First-principles data

indium zinc oxide (amorphous, 1 In per 3 Zn), Zn atom (bonded to 4 O; 2.77 Å from the defect) at an O vacancy holding two H (charge 0; as two H on metals; the missing O was bonded to 2 In and 2 Zn; nearest metals Zn at 1.9 Å, Zn at 2.3 Å, In at 2.4 Å, In at 2.6 Å and Zn at 2.7 Å) by HSE06 on r2SCAN geometries (remark: such values missed their lab check; a learned potential made the glass; includes a lasting rearrangement of the glass) → ⁶⁷Zn C_Q 21.1 MHz
amorphous oxide with a metal composition of In:Ga:Zn = 2:1:3, Zn atom (bonded to 4 O and 1 H; to 4 O without the defect; 1.86 Å from the defect) at interstitial H (charge -1; as H on metal; nearest metals Zn at 1.6 Å, Zn at 1.9 Å, Zn at 2.1 Å, Zn at 2.3 Å and Zn at 3.0 Å) by HSE06 on r2SCAN geometries (remark: such values missed their lab check; a learned potential made the glass; usually not the lowest form at this charge) → ⁶⁷Zn C_Q 15.7 MHz
amorphous oxide with a metal composition of In:Ga:Zn = 2:1:1, Zn atom (neighbours O at 1.83, 1.87, 1.96 and 2.31 Å; nearest metal Zn at 2.80 Å; 2.4 Å from the defect) at interstitial H (charge +1; as a hydroxyl; nearest metals Zn at 2.4 Å, Ga at 2.5 Å, In at 2.7 Å, Zn at 2.8 Å and Ga at 3.1 Å) by LAK on r2SCAN geometries (remark: such values missed their lab check; a learned potential made the glass; the sign means little, as η is near 1) → ⁶⁷Zn C_Q 43.7 MHz, EFG asymmetry parameter η 0.86
amorphous InGaZnO4 (cooled at 270 K/ps), Zn atom (bonded to 5 O; 2.73 Å from the defect) at interstitial H (charge +1; as a hydroxyl; nearest metals Ga at 2.3 Å, Ga at 2.7 Å, Zn at 2.7 Å, In at 2.8 Å and Zn at 3.0 Å) by LAK on r2SCAN geometries (remark: such values missed their lab check; a learned potential made the glass) → ⁶⁷Zn C_Q 18.0 MHz
gallium zinc oxide (amorphous, 1 Ga per 5 Zn), Zn atom (bonded to 4 O at 1.96 to 2.03 Å) (the lower in coupling of 2 such), defect-free, melt-quenched sample 1 by r2SCAN meta-GGA (remark: such values missed their lab check; a learned potential made the glass) → ⁶⁷Zn C_Q -17.3 MHz, EFG asymmetry parameter η 0.75
gallium zinc oxide (amorphous, 1 Ga per 1 Zn), Zn atom (bonded to 4 O at 1.92 to 2.10 Å), defect-free, melt-quenched sample 2 by r2SCAN meta-GGA (remark: such values missed their lab check; a learned potential made the glass) → ⁶⁷Zn C_Q 19.2 MHz, EFG asymmetry parameter η 0.59
amorphous oxide with a metal composition of In:Ga:Zn = 1:3:6, Zn atom (bonded to 4 O; 3.88 Å from the defect) at interstitial H (charge -1; as H on metal; nearest metals Zn at 1.6 Å, Zn at 1.6 Å, In at 2.7 Å, Zn at 3.1 Å and Zn at 3.2 Å) by HSE06 on r2SCAN geometries (remark: such values missed their lab check; a learned potential made the glass; usually not the lowest form at this charge; includes a lasting rearrangement of the glass) → ⁶⁷Zn C_Q -23.6 MHz
amorphous oxide with a metal composition of In:Ga:Zn = 1:1:4, Zn atom (bonded to 4 O; 2.23 Å from the defect) at interstitial H (charge -1; as a hydroxyl; nearest metals Zn at 2.2 Å, Zn at 2.7 Å, In at 2.7 Å, Zn at 2.7 Å and Zn at 2.8 Å) by LAK on r2SCAN geometries (remark: such values missed their lab check; a learned potential made the glass; it may ionize in a larger cell; metals trap two of the electrons, and in HSE06 such forms are almost never as stable as charge +1) → ⁶⁷Zn C_Q 34.8 MHz
amorphous oxide with a metal composition of In:Ga:Zn = 1:3:2, Zn atom (bonded to 4 O; 3.43 Å from the defect) at an O vacancy holding one H (charge -1; as H on metal; the missing O was bonded to 2 In and 1 Ga; nearest metals In at 1.4 Å, In at 1.8 Å, Ga at 2.3 Å, Zn at 3.4 Å and Zn at 3.4 Å) by HSE06 on r2SCAN geometries (remark: such values missed their lab check; a learned potential made the glass; metals trap two of the electrons, and in HSE06 such forms are almost never as stable as charge +1) → ⁶⁷Zn C_Q 23.2 MHz
amorphous oxide with a metal composition of In:Ga:Zn = 4:2:3, Zn atom (bonded to 3 O; to 4 O without the defect; 2.30 Å from the defect) at an O vacancy (charge 0; the missing O was bonded to 1 In, 1 Ga and 1 Zn; nearest metals Ga at 1.5 Å, In at 1.7 Å, Zn at 2.3 Å, In at 3.2 Å and Zn at 3.4 Å) by HSE06 on r2SCAN geometries (remark: such values missed their lab check; a learned potential made the glass) → ⁶⁷Zn C_Q 48.7 MHz
indium zinc oxide (amorphous, 1 In per 1 Zn), Zn atom (bonded to 4 O; 3.13 Å from the defect) at an O vacancy (charge +2; the missing O was bonded to 2 In and 1 Zn; nearest metals In at 2.1 Å, Zn at 2.2 Å, In at 2.3 Å, Zn at 2.9 Å and In at 2.9 Å) by r2SCAN meta-GGA (remark: such values missed their lab check; a learned potential made the glass) → ⁶⁷Zn C_Q 18.0 MHz, EFG asymmetry parameter η 0.71
amorphous oxide with a metal composition of In:Ga:Zn = 1:2:1, Zn atom (bonded to 4 O; 3.73 Å from the defect) at an O vacancy (charge +2; the missing O was bonded to 1 In and 2 Ga; nearest metals In at 1.8 Å, Ga at 1.9 Å, Ga at 2.2 Å, Ga at 3.5 Å and Zn at 3.7 Å) by LAK on r2SCAN geometries (remark: such values missed their lab check; a learned potential made the glass; includes a lasting rearrangement of the glass) → ⁶⁷Zn C_Q 35.4 MHz
amorphous oxide with a metal composition of In:Ga:Zn = 2:1:2, Zn atom (bonded to 4 O at 1.92 to 2.02 Å), defect-free, melt-quenched sample 1 by r2SCAN meta-GGA (remark: such values missed their lab check; a learned potential made the glass) → ⁶⁷Zn C_Q 21.9 MHz, EFG asymmetry parameter η 0.15
amorphous In-Zn oxide (In:Zn = 1:5), Zn atom (bonded to 4 O; 3.34 Å from the defect) at an O vacancy holding one H (charge +1; as H on metal; the missing O was bonded to 1 In and 3 Zn; nearest metals Zn at 1.9 Å, Zn at 2.0 Å, In at 2.4 Å, Zn at 2.8 Å and Zn at 3.1 Å) by HSE06 on r2SCAN geometries (remark: such values missed their lab check; a learned potential made the glass) → ⁶⁷Zn C_Q 25.6 MHz
amorphous In-Ga-Zn oxide (In:Ga:Zn = 1:1:2), Zn atom (bonded to 4 O at 1.92 to 2.09 Å), defect-free, quenched sample 3 by HSE06 on r2SCAN geometries (remark: such values missed their lab check; a learned potential made the glass) → ⁶⁷Zn C_Q 28.5 MHz
gallium zinc oxide (amorphous, 1 Ga per 2 Zn), Zn atom (bonded to 4 O; 3.51 Å from the defect) at an O vacancy holding one H (charge -1; as H on metal; the missing O was bonded to 2 Ga and 1 Zn; nearest metals Zn at 1.6 Å, Ga at 1.8 Å, Zn at 3.0 Å, Ga at 3.2 Å and Zn at 3.3 Å) by LAK on r2SCAN geometries (remark: such values missed their lab check; a learned potential made the glass; metals trap two of the electrons, and in HSE06 such forms are almost never as stable as charge +1; the sign means little, as η is near 1) → ⁶⁷Zn C_Q 22.7 MHz
amorphous In-Ga-Zn oxide (In:Ga:Zn = 5:1:6), Zn atom (bonded to 3 O and 1 H; to 4 O without the defect; 1.86 Å from the defect) at an O vacancy holding one H (charge +1; as H on metal; the missing O was bonded to 1 In, 1 Ga and 1 Zn; nearest metals Ga at 1.8 Å, Zn at 2.0 Å, In at 2.5 Å, Zn at 3.3 Å and In at 3.8 Å) by r2SCAN meta-GGA (remark: such values missed their lab check; a learned potential made the glass) → ⁶⁷Zn C_Q 25.0 MHz, EFG asymmetry parameter η 0.18
amorphous oxide with a metal composition of In:Ga:Zn = 5:1:3, Zn atom (bonded to 4 O at 1.94 to 1.98 Å), defect-free, melt-quenched sample 4 by HSE06 on r2SCAN geometries (remark: such values missed their lab check; a learned potential made the glass) → ⁶⁷Zn C_Q 17.0 MHz